Within r2SCAN, Sr3Pd4Zn4 (space group Immm) is found to have a shear modulus of 21.6 GPa, a Young's modulus of 58.3 GPa, a Poisson ratio of 0.35, a density of 6.48 g/cm³, a hydrostatic bulk modulus of 61.5 GPa and a universal anisotropy index of 0.34.
Within r2SCAN, Ti2RuPdSb2 (space group I-42d) is found to have an electrons per atom (filled shells, Sb 5s) of 1.5, a band centre from the valence band top (filled shells, Sb 5s) of -10.01 eV, an electrons per atom (filled shells, Sb 5p) of 3.7 and a band centre from the valence band top (filled shells, Sb 5p) of -3.41 eV.
Within r2SCAN+rVV10, KYZnSe3 (space group Cmcm) is found to have an electron density of states mass of 0.79 m_e, an effective density of conduction states at 300 K of 1.8e+19 per cm³, a distance to the next conduction band of 0.23 eV, a hole mass of 0.66 m_e, a hole density of states mass of 1.1 m_e and an effective density of valence states at 300 K of 3e+19 per cm³.
Within r2SCAN+rVV10, the yttrium bismuth sulfide Y₃Bi₂S (space group P3̄m1, trigonal) is found to have a width of hyperbolic range of 0.11 eV and a mean interband ε2 from 800 to 2500 nm of 12.